According to LDA, Cu<sub>2</sub>ZnSnS<sub>2</sub>Se<sub>2</sub> (C2, no. 5) (remark: doubtful: it includes the strain energy of another functional's geometry) has a formation energy of -0.45 eV per atom.
At the PBEsol level, RbVCl<sub>6</sub> (F-43m, no. 216) shows a Poisson's ratio (Hill average) of 0.350, a longitudinal speed of sound in a polycrystal of 2.167 km/s, a transverse speed of sound in a polycrystal of 1.040 km/s and an elastic Debye temperature of 113.5 K.
According to RPA@r2SCAN, Hf<sub>2</sub>N (dihafnium nitride) (R-3m, no. 166) has a formation energy of -1.15 eV per atom.
According to PBEsol+SOC, ordered BeAs<sub>0.5</sub>P<sub>3.5</sub> (P1, no. 1) has a calculated band gap of 0.24 eV.
At the r2SCAN level, NaLuS<sub>2</sub> (sodium lutetium sulfide) (R-3m, no. 166) (-3% biaxial strain in the (0001) plane) shows a static dielectric constant of 11.5.
At the PBEsol level, Sc<sub>3</sub>TiIr<sub>4</sub> (P4/mmm, no. 123) (remark: without LO-TO splitting) shows a highest zone-center phonon of 341 cm⁻¹.
According to r2SCAN, AuAg<sub>2</sub>Zn (P4/mmm, no. 123) (on the lattice of AuCu2Zn) has a mean distance to the nearest neighbour of 2.663 Å and a mean distance from the Ag site to its 12 nearest neighbours of 2.675 Å.
According to PBEsol, Al<sub>3</sub>Tl<sub>2</sub>P<sub>3</sub>S<sub>3</sub> (Pm, no. 6) has a bulk modulus of 44 GPa.
At the PBEsol level, BaCaZnP2 (Cmc21) shows a lowest optical phonon at the zone centre (negative if imaginary) of 67.17 cm⁻¹.
According to BLYP, ordered LiSe<sub>0.75</sub>S<sub>0.25</sub> (P3m1, no. 156) (+5.4% shear strain between [0001] and [11-20]) (remark: without LO-TO splitting) has a highest zone-center phonon of 327 cm⁻¹.
At the LDA level, Cd<sub>2</sub>Fe<sub>3</sub>Si (R-3m, no. 166) (+2.4% biaxial strain in the (0001) plane, other dimensions held) (remark: doubtful) shows an energy relative to the unstrained cell of 15.95 meV/atom.
According to PBEsol, Ti<sub>2</sub>W<sub>2</sub>N<sub>3</sub> (I4/mmm, no. 139) has a density of states within about 0.2 eV of the Fermi level of 0.347 states/eV per atom, a shear modulus (Hill average) of 194.4 GPa, a Young's modulus (Hill average) of 487.6 GPa, an elastic constant C11 of 702.6 GPa, an elastic constant C12 of 106.9 GPa and an elastic constant C13 of 147.9 GPa.